| crystal | case | functional | remark | IR intensity gained per cell (single-line equivalent at equal height) [km/mol] |
|---|---|---|---|---|
| bare Si(001)-2×1 | gain peak (mostly the symmetric Ge-H stretch of GeH2 bonded to two Ge) in the infrared difference spectrum (after less before, reacting groups only, field normal to the surface, 20 cm-1 line width) of the step Ge2H6(g) → Ge2H5* + H* (at neighbouring atoms of two dimers in one row (bare Si and bare Ge)), cell area 2.4 nm² | r2SCAN+rVV10 | not checked against measurements; the product may have lower forms | 31 |
| SiO₂(101) (α-cristobalite, 4.9 single silanols/nm²) | gain peak (mostly the antisymmetric deformation of CH3 bonded to N) in the infrared difference spectrum (after less before, reacting groups only, field normal to the surface, 20 cm-1 line width) of the step Zr-O-H* + Hf(NMe2)4 → Zr-O-Hf(NMe2)3* + HNMe2 (earlier: ZrCl4 binds at O-H and loses Cl as HCl, then H2O replaces the grafted group's Cl with OH, releasing HCl (three times)), cell area 1.6 nm² | r2SCAN+rVV10 | not checked against measurements; the product may have lower forms | 15 |
| Ge(100)-(2×1), with one SH and one H on each dimer, and every SH on the same side of the row | gain peak (mostly the antisymmetric deformation of CH3 bonded to N; the lower in wavenumber of 2 such) in the infrared difference spectrum (after less before, reacting groups only, field normal to the surface, 20 cm-1 line width) of the step S-H* + Hf(NMe2)4 → S-Hf(NMe2)3* + HNMe2, 1.3 nm² cell | r2SCAN+rVV10 | not checked against measurements; the product may have lower forms | 9.4 |
| amorphous InGaZnO₄ with 6.9 OH/nm² | gain peak (mostly the bend of OH bonded to Mo) in the infrared difference spectrum (after less before, reacting groups only, field normal to the surface, 20 cm-1 line width) of the step O-MoO2Cl* + H2O → O-MoO2(OH)* + HCl (earlier: MoO2Cl2 binds at O-H and loses Cl as HCl), cell area 1.2 nm² | r2SCAN+rVV10 | not checked against measurements; one small patch, and a learned potential made the glass; the product may have lower forms | 13 |
| bare Mo(110) surface | gain peak (mostly the symmetric stretch of H bonded to Mo and Si) in the infrared difference spectrum (after less before, reacting groups only, field normal to the surface, 20 cm-1 line width) of the step SiH3* → SiH2* + H* (earlier: SiH4 dissociates at its bond to H), cell area 1.1 nm² | r2SCAN+rVV10 | not checked against measurements; the product may have lower forms | 8.9 |
| Ir(111), with a quarter layer of O in fcc hollows (2×2) | gain peak (mostly the umbrella of CH3 bonded to Pt; the higher in wavenumber of 2 such) in the infrared difference spectrum (after less before, reacting groups only, field normal to the surface, 20 cm-1 line width) of the step Pt(MeCp)Me3 → C9H15Pt* + H* (Pt(MeCp)Me3 dissociates at a C-H bond of the ring's methyl), 1.0 nm² cell | r2SCAN+rVV10 | not checked against measurements; the product may have lower forms | 33 |
| β-Si₃N₄(0001) (NH₂: 6.0 nm⁻², NH: 6.0 nm⁻²) | gain peak (mostly the symmetric N-H stretch of hydrogen-bonded NH2 bonded to Si) in the infrared difference spectrum (after less before, reacting groups only, field normal to the surface, 20 cm-1 line width) of the step Ru(chd)(CO)3 → Ru(chd)(CO)2* + CO (chd = 1,3-cyclohexadiene), cell area 1.5 nm² | r2SCAN+rVV10 | not checked against measurements; the product may have lower forms | 12 |
| Si0.5Ge0.5(100)-(2×1), with one H on each dimer atom | gain peak (mostly the C-H stretch of CH2 bonded to C and N) in the infrared difference spectrum (after less before, reacting groups only, field normal to the surface, 20 cm-1 line width) of the step Si-H* + Hf(NEtMe)4 → Si-Hf(NEtMe)3* + HNEtMe, 1.2 nm² cell | r2SCAN+rVV10 | not checked against measurements; one random arrangement of the alloy; the product may have lower forms | 92 |
| adsorbate-free GaN(101̄0) | gain peak (mostly the antisymmetric deformation of CH3 bonded to N) in the infrared difference spectrum (after less before, reacting groups only, field normal to the surface, 20 cm-1 line width) of the step SiMe3(NMe2) → SiMe3* + NMe2*, cell area 1.0 nm² | r2SCAN+rVV10 | not checked against measurements; the product may have lower forms | 2.6 |